Computed values

Be-Si co-doped wurtzite AlN with 4.17% Be and 4.17% Si on the cation sites, stress-free, one quasi-random Al44Be2Si2N48 cell by r²SCAN+rVV10 => mean BEC of N perpendicular to c -2.52 e, mean Z*_zz of N (z ∥ c) -2.68 e
tungsten disilicide in No. 139, vacancy-mediated migration of Mg, on Si's site, paired with a vacancy of Si by RPBE on r²SCAN geometries (remark: the same calculation in r2SCAN missed its lab check; may not be converged with the cell's size) => Q at fixed vacancy concentration 0.83 eV
platinum silicide in No. 62, freestanding 1.08-nm-thick (010)-oriented thin film, 6 atomic layers, 300 K, current along [001] by PBEsol on rescaled r²SCAN geometries (remark: not checked against measurements) => ballistic conductance per unit width at E − E_F = -0.2 eV 3.26 G₀/nm, ballistic conductance per unit width at E − E_F = -0.1 eV 4.52 G₀/nm, ballistic conductance per unit width at E − E_F = +0.1 eV 4.92 G₀/nm, ballistic conductance per unit width at E − E_F = +0.2 eV 5.13 G₀/nm
clean Rh(111) surface, C atom (bonded to H and 2 C, and to Rh of the surface; one of 5 alike) of intact adsorbed aniline, coverage 1.01 per nm² by RPBE ΔSCF on r²SCAN+rVV10 geometries (remark: its lab check passed, but had no case like this) => C 1s core-electron binding energy (CEBE) from E_F on a scale anchored to one measured line 284.34 eV
adsorbed cyclo[CCCHCHCH] on the Al-terminated θ-CuAl2(001) surface by optB88-vdW//rev-vdW-DF2 (remark: the same calculation in rev-vdW-DF2 missed its lab check; the surface itself rearranges) => E_form using CH4 gas and H2 gas as references 5.34 eV
borophosphosilicate glass (BPSG) with 3 B and 2 P atoms per 14 Si atoms (Si28B6P4O75 cell), one H2 molecule, at one cell's lowest site, centred 2.75 Å from the nearest atom of the undisturbed glass, closest contact H to O 2.51 Å by r²SCAN+rVV10 (remark: not checked against measurements; the glass is a bond-switching model) => incorporation energy E_inc (free-gas reference, negative means bound) -0.15 eV, ZPE correction to E_sol 0.08 eV
Gd-doped monoclinic ZrO2 (P21/c) with Gd on 6.25% of cation sites and charge-compensating vacancies on 1.56% of O sites, clamped to the polar phase's (001) plane at +3% biaxial strain, in its own lowest orientation, one quasi-random Zr30Gd2O63 cell by r²SCAN+rVV10 => mean Gd charge state from Bader partitioning, positive for electron loss 2.20 e, mean Zr charge state from Bader partitioning, positive for electron loss 2.68 e, mean O charge state from Bader partitioning, positive for electron loss -1.35 e
amorphous In-Ga-Zn-O (In:Ga:Zn = 10:1:1), O atom (bonded to 4 In; 3.00 Å from the defect) at interstitial H (charge -1; as a hydroxyl; nearest metals In at 2.4 Å, In at 2.5 Å, In at 2.6 Å, In at 2.9 Å and In at 3.1 Å) by r2SCAN (remark: not checked against measurements; a learned potential made the glass; it may ionize in a larger cell; metals trap two of the electrons, and in HSE06 such forms are almost never as stable as charge +1; without the cell's charged background, about 0.2 eV higher per unit of positive charge; with the core hole its sign may differ) => initial-state O 1s core-level binding energy shift relative to the O average in the defect-free film 0.15 eV, change in the atom's initial-state O 1s binding energy on introducing the defect 0.19 eV
alpha-Al2O3 in R-3c, interstitial Co, in its lowest form at each charge by HSE06 (remark: the supercell may bias an open shell's anisotropy; not checked against measurements) => CTL (+2/+1) referenced to the valence band edge, cell volume changed hydrostatically by -1.5% 3.519 eV, CTL (+2/+1) referenced to the valence band edge, cell volume changed hydrostatically by +1.5% 3.619 eV, thermodynamic transition level ε(+2/+1) relative to the valence band maximum under -2% biaxial strain in the (001) plane 3.513 eV, thermodynamic transition level ε(+2/+1) relative to the valence band maximum under +2% biaxial strain in the (001) plane 3.375 eV, (+2/+1) charge transition level above the VBM at -1% strain under uniaxial stress along [100] 3.564 eV, (+2/+1) charge transition level above the VBM at +1% strain under uniaxial stress along [100] 3.534 eV
gas-phase ion-pair formation e⁻ + SiCl(OEt) → Si(OEt)⁺ + Cl⁻ + e⁻ by B2GP-PLYP-D3(BJ)//ωB97X-D3(BJ) (remark: not checked against measurements) => thermochemical threshold at 0 K 7.11 eV
ruthenium in No. 194, freestanding 0.7-nm-thick (10-10)-oriented thin film, 6 atomic layers, both faces Ru-terminated and cut 0.78 Å above the next layer, with 8.7 F atoms/nm² adsorbed in an ordered layer on the top face by PBEsol on rescaled r²SCAN geometries (remark: functionals differ widely on its moments) => density of states at the Fermi energy per conductor atom 1.40 states/(eV atom)
SiO2 layer on Si(001) (model no. 2), Si dangling bond (backed by three Si, a model of the Pb1 centre) near the interface, 1.1 Å into the Si from interface 2, total charge -1, reaction: Si-H + H in a bond of the channel → bare Si + H2 by r2SCAN (remark: one path at one site in one model; the bonds that change differ from those named; the same calculation in HSE06 missed its lab check) => energy of the initial state relative to the neutral dangling bond alone, H2 in the gas and an electron at the conduction edge of Si 0.37 eV, energy of the transition state relative to the neutral dangling bond alone, H2 in the gas and an electron at the conduction edge of Si 0.99 eV, energy of the final state relative to the neutral dangling bond alone, H2 in the gas and an electron at the conduction edge of Si 0.33 eV
amorphous In-Ga-Zn oxide (In:Ga:Zn = 2:1:2), O atom (bonded to 1 In, 1 Ga and 2 Zn; 3.12 Å from the defect) at interstitial H (charge -1; as a hydroxyl; nearest metals Ga at 2.5 Å, Ga at 2.6 Å, Zn at 2.7 Å, Zn at 2.7 Å and Zn at 3.0 Å) by HSE06 on r²SCAN geometries (remark: such values missed their lab check; a learned potential made the glass; it may ionize in a larger cell; metals trap two of the electrons, and in HSE06 such forms are almost never as stable as charge +1; includes a lasting rearrangement of the glass) => oxygen-17 quadrupolar coupling C_Q 1.55 MHz
Ga2O3 in the amorphous phase, O atom (bonded to 3 Ga; 2.32 Å from the defect) at interstitial H (charge +1; as a hydroxyl; nearest metals Ga at 2.4 Å, Ga at 2.6 Å, Ga at 2.6 Å, Ga at 3.1 Å and Ga at 3.4 Å) by r2SCAN (remark: not checked against measurements; a learned potential made the glass; includes a lasting rearrangement of the glass; without the cell's charged background, about 0.2 eV higher per unit of positive charge; with the core hole its sign may differ) => initial-state O 1s core-level binding energy shift relative to the O average in the defect-free film 0.44 eV, change in the atom's initial-state O 1s binding energy on introducing the defect 0.29 eV
slab model of the antipolar orthorhombic Pbca HfO2 (201) surface (free-standing, 3 cation layers), indexed on a 10.0 × 5.2 × 5.0 Å cell, bare by one-shot HSE06 on r²SCAN+rVV10 orbitals and geometries (remark: not checked against measurements; the film left that phase as it relaxed, and what it became depends on the search) => slab energy in excess of the bulk crystal divided by the total area of both surfaces 1.389 J/m², energy with respect to the bulk monoclinic (P21/c) phase 1126.0 meV per cation
amorphous In-Ga-Zn oxide (In:Ga:Zn = 2:1:3), Ga atom (bonded to 4 O at 1.83 to 1.88 Å), defect-free, quenched sample 1 by r²SCAN with semicore states (remark: such values missed their lab check; a learned potential made the glass) => ⁷¹Ga QCC (C_Q) -21.9 MHz
orthorhombic ZrO2 (space group Pbca, antipolar), clamped to the polar phase's (001) plane at +2% biaxial strain, in its own lowest orientation by HSE06 on r²SCAN+rVV10 geometries (remark: not checked against measurements) => calculated energy band gap 5.4 eV
reaction of HF with Al(OH)F(H2O)–OAl(OH)2(H2O) (model compound for Al2O3) that cleaves the Al–O linkage in aqueous solution, 3 further explicit waters, etchant at 1 mol/L, a path on which the metal first binds the new group by ωB97M-V/C-PCM//B3LYP-D4 (remark: this method missed its lab check; the change with temperature is unreliable; the metal has fewer neighbors than in many solids, so may react far more easily than its film; the metal may hold too few waters; ωB97M-V's barriers on metals are below measured ones; forms with a further bridge, which can be much lower, were left out) => log10 of the reaction rate per bond in 1/s from the Eyring equation at 80 °C with 1 M etchant 4.4
gallium nitride, Ta atom occupying a Ga lattice site (Ta_Ga), net spin 0 μB at charge +2 and 1 μB at charge +1 by DD-r²SCAN (remark: such values missed their lab check) => emission bandwidth at 0 K for hole capture by a center of charge +1 0.44 eV
amorphous In-Ga-Zn oxide (In:Ga:Zn = 3:1:1), In atom (bonded to 5 O at 2.10 to 2.20 Å), defect-free, quenched sample 2 by r2SCAN (remark: such values missed their lab check, which had only other elements; a learned potential made the glass) => nuclear quadrupole interaction constant C_Q(¹¹⁵In) -215 MHz, η_Q 0.49
In2O3 in the amorphous phase, In atom (with a share of the trapped electrons; neighbours O at 2.10, 2.17, 2.25, 2.28 and 2.37 Å; nearest metal In at 2.94 Å; 5.31 Å from the defect) at interstitial H (charge -1; as a hydroxyl; nearest metals In at 2.5 Å, In at 2.5 Å, In at 2.6 Å, In at 2.8 Å and In at 2.8 Å) by HSE06 on r²SCAN geometries (remark: such values missed their lab check, which had only other elements; a learned potential made the glass; it may ionize in a larger cell; metals trap two of the electrons, and in HSE06 such forms are almost never as stable as charge +1; includes a lasting rearrangement of the glass) => nuclear quadrupole interaction constant C_Q(¹¹⁵In) 232 MHz, η_Q 0.60
SiH3Cl(ads) → SiH2Cl(ads) + H(ads) on C54-TiSi2(131) (Si/Ti termination, a < b < c) by r²SCAN+rVV10//rev-vdW-DF2 (remark: the same calculation in rev-vdW-DF2 missed its lab check; it probably has a faster way to split) => transition-state energy relative to the adsorbed reactant 0.01 eV, apparent activation energy relative to the gas-phase reactant -1.60 eV
Ga-Zn-O in the amorphous phase (Ga:Zn at. ratio 1:1), Zn atom (bonded to 4 O at 1.93 to 2.03 Å), defect-free, quenched sample 1 by r²SCAN with semicore states (remark: such values missed their lab check; a learned potential made the glass) => ⁶⁷Zn quadrupole coupling constant (C_Q) -11.4 MHz
the aqueous cleavage of the Si-N bond of Si(NHSiH3)2F-NHSiH3 (a cluster model of silicon nitride) by water (helped by ethylenediamine), 3 further explicit waters, etchant at 1 mol/L, associative path by LC-ωPBE-D3(BJ)/SMD//B3LYP-D4 (remark: this method missed its lab check) => Gibbs free energy of TS4 (Si–N cleavage and H transfer) relative to the separated reactants at 25 °C 14.6 kJ/mol, product-complex free energy at 25 °C, referenced to the free reactants -15.0 kJ/mol
clean monoclinic WO3(001), reaction SiMe3(NMe2) → SiMe3* + NMe2* (dissociative adsorption), 1.08 nm² cell by HSE06-D3(BJ)//r²SCAN+rVV10 (remark: not checked against measurements; a structure isn't fully relaxed) => reaction energy from separated reactants to product -0.57 eV
gas-phase dissociative ionization e⁻ + GeHMeCl2 → GeMeCl2⁺ + H + 2 e⁻ by ωB97M-V//ωB97X-D3(BJ) (remark: not checked against measurements) => thermochemical threshold at 0 K 11.04 eV
AlMe2Cl adsorbed on amorphous SiO2 with 4.1 OH per nm², coverage 0.69 per nm², intact by HSE06-D3//r²SCAN+rVV10 (remark: the same calculation in r2SCAN+rVV10 missed its lab check; one small patch, and a learned potential made the glass; the surface is metastable, as it has a lower form) => adsorption energy referenced to ½ [Me2AlCl]2 -0.84 eV
P21/c monoclinic phase of ZrO2 with Te dopants occupying 12.5% of cation sites, stress-free, one quasi-random Zr28Te4O64 cell by PBEsol => ⟨ε^S⟩, static relative permittivity 24.6, minimum principal value of the static relative permittivity tensor at fixed strain 20.7, middle eigenvalue of the static dielectric tensor at fixed strain 25.5, largest principal static ε_r at constant strain 27.5
amorphous In-Ga-Zn-O (In:Ga:Zn = 1:3:2), Zn atom (neighbours O at 1.90, 1.92, 1.93 and 2.14 Å; nearest metal Zn at 2.84 Å; 2.73 Å from the defect) at interstitial H (charge +1; as a hydroxyl; nearest metals Ga at 2.5 Å, Zn at 2.7 Å, In at 2.8 Å, Ga at 3.4 Å and Ga at 3.4 Å) by r2SCAN (remark: not checked against measurements; a learned potential made the glass; without the cell's charged background, about 0.2 eV higher per unit of positive charge; with the core hole its sign may differ) => initial-state Zn 1s core-level binding energy shift relative to the Zn average in the defect-free film 0.36 eV, change in the atom's initial-state Zn 1s binding energy on introducing the defect 0.59 eV
CH3CH2CHC adsorbed on the N/Ti termination of TiN(100) by RPBE//rev-vdW-DF2 (remark: the same calculation in rev-vdW-DF2 missed its lab check) => E_form using CH4 gas and H2 gas as references 5.50 eV
one F atom replacing one O atom in amorphous In-Ga oxide (In:Ga atomic ratio 3:1), at an O site originally bonded to Ga at 1.97 Å, In at 2.12 Å, In at 2.19 Å, In at 2.32 Å by r2SCAN (remark: a learned potential made the glass; not checked against measurements; one site in one model) => O-vacancy filling reaction energy vs. ½F2 (q_empty = +2, q_filled = +1, E_F at CBM, favorable below zero) -3.98 eV
aqueous-phase oxidation by H2O2 of the Si-H bond in silicon modeled as a Si(SiH3)2F-H cluster, 3 further explicit waters, etchant at 1 mol/L, multistep oxidation by ωB97M-V/C-PCM//B3LYP-D4 (remark: this method missed its lab check; the change with temperature is unreliable) => log10 of the reaction rate per bond in 1/s from the Eyring equation at 80 °C with 1 M etchant -4.6